DFT results

[r2SCAN+rVV10] Cs2MgZnAs2 [Ibam]: heat of formation = -0.70 eV atom⁻¹
[DFT (r2SCAN)] Cu₄Au₃Al₂ [P1̄, no. 2]: heat of formation = -0.20 eV atom⁻¹